With r²SCAN+SOC, we obtain for ZnSiAsP (space group I2_12_12_1, No. 24) a volume of 20 Å³ per atom.

Calculations on Ga12Ru3Fe (space group Amm2, No. 38) with PBEsol yield a formation energy of -0.3 eV/atom.

With PBEsol, we obtain for Ga3PtPd2Zr3Li3 (space group Imm2, No. 44) a transverse acoustic velocity v_T in polycrystalline form of 2.836 km/s and a Debye temperature (elastic) of 378.8 K.

With mBEEF, we obtain for Ga3AuMg3Ge2 (space group P-62m, No. 189) a volume of 18 Å³ per atom.

Calculations on ordered Mg0.4Cd0.6S (space group Imm2, No. 44) (-1% biaxial strain in the (100) plane) with SevenNet-l3i5+D3(BJ) (machine-learned potential) yield a ΔE vs. the undeformed cell of 1.115 meV per atom and an average in-plane stress (σ_xx + σ_yy)/2 (tensile > 0) of -0.744 GPa.

Calculations on CuCsFr2F6 (space group Fm-3m, No. 225) (on the lattice of Fr2CsAgF6) with PBEsol yield a maximum spin magnetic moment on a single atom of 1.108 μ_B.

Calculations on Ca3PBrI2 (space group Pm, No. 6) with r2SCAN yield an effective mass of electrons of 0.70 m0.

With HSE12, we obtain for CuAuZr2 (space group I4/mmm, No. 139) a theoretical VBM–CBM gap of 0.0 eV.

Calculations on Al3BN2P2 (space group P-4m2, No. 115) (+2.4% biaxial strain in the (001) plane) with HSE06 yield a theoretical VBM–CBM gap of 1.4 eV.

With PBEsol, we obtain for Al2B5N6P (space group R3m, No. 160) (-1.5% biaxial strain in the (0001) plane) (remark: without LO-TO splitting) a top zone-centre optical mode of 1190 cm⁻¹.

With SevenNet-l3i5 (machine-learned potential), we obtain for Sn4GeSi3 (space group R3m) (+4.5% shear strain between [1-100] and [0001]) (remark: without LO-TO splitting) a top zone-centre optical mode of 400 cm⁻¹.

With HSE06, we obtain for LuNaKCsF6 (space group I-4, No. 82) a volume of 18 Å³ per atom.

Calculations on CuAgPd (space group P3m1, No. 156) with PBEsol (remark: without LO-TO splitting) yield a top zone-centre optical mode of 229 cm⁻¹.

Calculations on niobium disilicide (space group Cmcm, No. 63) (+2.4% biaxial strain in the (001) plane, other dimensions held) with rVV10 yield a density of states within about 0.2 eV of the Fermi energy of 0.460 states/eV per atom, a ΔE vs. the undeformed cell of 16.90 meV per atom and an average in-plane stress (σ_xx + σ_yy)/2 (tensile > 0) of 6.908 GPa.

With LAK, we obtain for AuCuCa2O4 (space group P4/mmm, No. 123) a density of states within about 0.2 eV of the Fermi energy of 0.538 states/eV per atom.

Calculations on ordered Al0.25Ga0.75OF (space group P-6m2, No. 187) with r2SCAN yield a C33 of 430.1 GPa, a C44 of 55.64 GPa, a Poisson's ratio (Hill) of 0.320, a longitudinal wave velocity of the polycrystalline aggregate of 7.597 km/s, a transverse acoustic velocity v_T in polycrystalline form of 3.909 km/s and a Debye temperature (elastic) of 580.8 K.

Calculations on CuAu-ordered copper aluminum diselenide with LDA (remark: without LO-TO splitting) yield a top zone-centre optical mode of 381 cm⁻¹.

Calculations on Al3Rh2Mn (space group P4/mmm, No. 123) (-1.5% biaxial strain in the (001) plane) with HSE06 yield a lowest Γ-point phonon frequency excluding acoustic modes (imaginary reported as negative) of 113.5 cm⁻¹.

With r²SCAN+D3(BJ), we obtain for YSbSe4 (space group P-1) (at 0.5 GPa) a unit cell dimension a of 7.051 Å, a b lattice parameter of 7.102 Å, a c-axis lattice parameter of 7.036 Å, a density of 5.116 g/cc, an average nearest-neighbor distance of 2.548 Å and a mean Sb-site bond distance (CN = 4) of 2.494 Å.

Calculations on TiTaCr4 (space group F-43m) (-1% biaxial strain in the (110) plane) with r2SCAN yield a density of 9.097 g/cc, an average nearest-neighbor distance of 2.541 Å, a smallest first-neighbour distance of titanium of 2.811 Å, a maximum first-shell Ti–neighbour separation r_max of 2.977 Å and a lattice strain perpendicular to the (110) planes of 0.978 %.

With PBEsol, we obtain for Ga2Ni2YC (space group P4/mmm, No. 123) (remark: without LO-TO splitting) a top zone-centre optical mode of 414 cm⁻¹.

With MACE-MPA-0 (machine-learned potential), we obtain for In2MnSc3 (space group P4/mmm, No. 123) a lowest Γ-point phonon frequency excluding acoustic modes (imaginary reported as negative) of 68.55 cm⁻¹.

Calculations on MgLu2O4 (space group Fd-3m) with mBJ yield a theoretical VBM–CBM gap of 5.4 eV.

With DD-r²SCANH, we obtain for TiIn2CaO6 (space group R3, No. 146) a theoretical E_g (direct) of 5.231 eV.